formula  space group  system  functional  result
KSr2O6I  #148  -  r2SCAN  effective mass of electrons 0.60 m0
FrRb2TaO4  #121  (001) biaxial strain, ε = +2%  PBEsol+SOC  theoretical band-gap energy 3.2 eV